transition-state theory on r2SCAN+rVV10 (no better than guessing on published processes) predicts that the initial uptake of bis(ethylcyclopentadienyl)ruthenium after the inhibitor acetylacetone (enol) (100 Pa; a full layer wherever it stays) on adsorbate-free Ru(0001) paired with hydroxylated monoclinic-phase ZrO₂(1̄11) bearing 4.5 bridging OH per square nanometre (precursor pressure at the surface 10 Pa) (remark: this method missed its lab check on sticking probabilities; first steps on ideal surfaces, not a film's selectivity; this approach missed its lab check on selectivity; uptake on Ru(0001) is rough; uptake on ZrO2 may be too low) has a log10[uptake rate on Ru(0001) / uptake rate on ZrO₂] at 150 °C of 59.5, a log10[uptake rate on Ru(0001) / uptake rate on ZrO₂] at 250 °C of 48.1 and a log10[uptake rate on Ru(0001) / uptake rate on ZrO₂] at 350 °C of 40.5.